DFT results

ordered BaRhSi$_{1.5}$Ge$_{1.5}$ (space group C2, #5) (-2.25% uniaxial deformation along [001]) was studied in DFT-r2SCAN, where its mean atomic volume equals 20.1 Å^3/atom.